1. α-cristobalite SiO₂(101) with an F coverage of 4.9 nm⁻², ligand transfer F* + SnCl4 → Cl* + SnFCl3, which hands Cl to a top Si atom (originally bonded to 3 O and 1 F), 1.63 nm² cell: transition-state theory on r2SCAN+rVV10 (remark: this method missed its lab check on barriers) log10 of the rate of passing over the activation barrier in s⁻¹ per available site, gas reactant at 1 Torr, 150 °C -13.6, log10 of the rate of passing over the activation barrier in s⁻¹ per available site, gas reactant at 1 Torr, 250 °C -11.0, log10 of the rate of passing over the activation barrier in s⁻¹ per available site, gas reactant at 1 Torr, 350 °C -9.1, log10 of the surface reaction rate constant in s⁻¹ at 150 °C, from the adsorbed state -6.2, log10 of the surface reaction rate constant in s⁻¹ at 250 °C, from the adsorbed state -2.8, log10 of the surface reaction rate constant in s⁻¹ at 350 °C, from the adsorbed state -0.6
2. amorphous HfF4, ligand transfer F* + SnCl4 → Cl* + SnFCl3, which hands Cl to a top Hf atom (originally bonded to 6 F), 1.39 nm² cell: transition-state theory on r2SCAN+rVV10 (remark: this method missed its lab check on barriers; a higher saddle may lie on the way; a lower path may exist; one site of one small amorphous model; the products lie above the transition state) log10 of the rate of passing over the activation barrier in s⁻¹ per available site, gas reactant at 1 Torr, 250 °C 4.0, log10 of the rate of passing over the activation barrier in s⁻¹ per available site, gas reactant at 1 Torr, 350 °C 3.3, log10 of the surface reaction rate constant in s⁻¹ at 150 °C, from the adsorbed state 7.9, log10 of the surface reaction rate constant in s⁻¹ at 250 °C, from the adsorbed state 8.7, log10 of the surface reaction rate constant in s⁻¹ at 350 °C, from the adsorbed state 9.3
3. Si(110) surface with each topmost Si atom bonded to one H atom, etch step (*Si)(*SiH)2SiBr + HBr(g) → (*SiH)2SiBr2 + *SiH (HBr breaking the Si-Si back bond), 1.25 nm² cell: transition-state theory on r2SCAN+rVV10 (remark: this method missed its lab check on barriers) log₁₀[r(1 Torr, 25 °C)/s⁻¹] for reaction from the gas phase (r per free site) -32.6, log₁₀[r(1 Torr, 250 °C)/s⁻¹] for reaction from the gas phase (r per free site) -17.2, log₁₀[r(1 Torr, 600 °C)/s⁻¹] for reaction from the gas phase (r per free site) -8.8, log10 k (k in s⁻¹, reaction from the adsorbed state, 25 °C) -26.0, log10 k (k in s⁻¹, reaction from the adsorbed state, 250 °C) -9.4
4. (2×1) Si₀.₅Ge₀.₅(100) with one chlorine atom chemisorbed on each atom of the surface dimers, etch step H(g) → H (on the site's neighbour Si), with none of the surface's bonds parted (the first reaction of H• near the Si-Si back bond of (*Si)2SiCl2; once the site has reacted with 1 Cl2), near the site: one Si that starts bonded to Si at 2.33, Si at 2.35, Si at 2.35 and Ge at 2.41 Å, 1.22 nm² cell: transition-state theory on HSE06-D3(BJ)//r2SCAN+rVV10 with a ωB97M-V cluster correction (remark: r2SCAN+rVV10 missed its lab check on barriers; another bond may react more easily; includes the strain of a crowded layer; one random arrangement of the alloy; semilocal DFT tends to lower or remove radicals' barriers; the saddle may be that of another motion) log₁₀[r(1 Torr, 25 °C)/s⁻¹] for reaction from the gas phase (r per free site) 2.2, log₁₀[r(1 Torr, 250 °C)/s⁻¹] for reaction from the gas phase (r per free site) 3.5, log₁₀[r(1 Torr, 600 °C)/s⁻¹] for reaction from the gas phase (r per free site) 4.2
5. hydroxylated m-ZrO₂(-111) (4.5 bridging OH nm⁻²), reaction O-AlEt2* + H2O → O-AlEt(OH)* + C2H6 (co-reactant's ligand exchange; following O-H* + AlEt3 → O-AlEt2* + C2H6; the grafted Al is bonded to two O of the surface), 1.33 nm² cell: transition-state theory on rev-vdW-DF2//r2SCAN+rVV10 (remark: r2SCAN+rVV10 missed its lab check on barriers; a higher saddle may lie on the way; a lower path may exist; the barrier may be largely the molecule's release from another site) log10 of the pseudo-first-order rate constant (s⁻¹) for reaction of a free site with the gas at 1 Torr and 400 °C -0.5, base-10 logarithm of the forward reaction rate constant (s⁻¹) from the adsorbed complex at 100 °C -8.4, base-10 logarithm of the forward reaction rate constant (s⁻¹) from the adsorbed complex at 200 °C -4.0, base-10 logarithm of the forward reaction rate constant (s⁻¹) from the adsorbed complex at 300 °C -1.1, base-10 logarithm of the forward reaction rate constant (s⁻¹) from the adsorbed complex at 400 °C 0.9
6. Ge(001)-(2×1) with all other surface sites capped by H, reaction AsCl3(g) → AsCl2* + Cl* (dissociative adsorption) at the two atoms of one dimer (bare Ge and bare Ge), 2.56 nm² cell: transition-state theory on HSE06-D3(BJ)//r2SCAN+rVV10 with a ωB97M-V cluster correction (remark: r2SCAN+rVV10 missed its lab check on barriers; a barrierless path may exist) log10 of the gas-surface reaction rate in s⁻¹ per free site at a reactant gas pressure of 1 Torr and 300 °C 4.3, log10 of the gas-surface reaction rate in s⁻¹ per free site at a reactant gas pressure of 1 Torr and 400 °C 3.9, log10 of the gas-surface reaction rate in s⁻¹ per free site at a reactant gas pressure of 1 Torr and 500 °C 3.5, log10 of the surface reaction rate constant in s⁻¹, starting from the adsorbed state, at 300 °C 11.0, log10 of the surface reaction rate constant in s⁻¹, starting from the adsorbed state, at 400 °C 11.2, log10 of the surface reaction rate constant in s⁻¹, starting from the adsorbed state, at 500 °C 11.4
7. clean Ge(001)-(2×1), reaction NH3(g) → NH2* + H* (dissociative adsorption; NH2 goes to the Ge atom and H to the Sn atom) at neighbouring atoms of two dimers in one row (bare Ge and bare Sn), 2.56 nm² cell: transition-state theory on r2SCAN+rVV10 (remark: this method missed its lab check on barriers) log10 of the gas-surface reaction rate in s⁻¹ per free site at a reactant gas pressure of 1 Torr and 300 °C -0.1, log10 of the gas-surface reaction rate in s⁻¹ per free site at a reactant gas pressure of 1 Torr and 400 °C 0.2, log10 of the gas-surface reaction rate in s⁻¹ per free site at a reactant gas pressure of 1 Torr and 500 °C 0.5, log10 of the surface reaction rate constant in s⁻¹, starting from the adsorbed state, at 300 °C 0.5, log10 of the surface reaction rate constant in s⁻¹, starting from the adsorbed state, at 400 °C 2.3, log10 of the surface reaction rate constant in s⁻¹, starting from the adsorbed state, at 500 °C 3.6
8. bare anatase TiO2(001), etch step *TiF3 + HF(g) → *TiF3-F + H (on 1 OH) (HF splitting its H-F bond; once the site has reacted with 3 HF), 1.28 nm² cell: transition-state theory on rev-vdW-DF2//r2SCAN+rVV10 (remark: not checked against measurements; the surface is metastable, as it has a lower form) log10 of the rate of passing over the activation barrier in s⁻¹ per available site, gas reactant at 1 Torr, 600 °C 4.1, log10 of the surface reaction rate constant in s⁻¹ at 25 °C, from the adsorbed state 9.4, log10 of the surface reaction rate constant in s⁻¹ at 250 °C, from the adsorbed state 10.7, log10 of the surface reaction rate constant in s⁻¹ at 600 °C, from the adsorbed state 11.4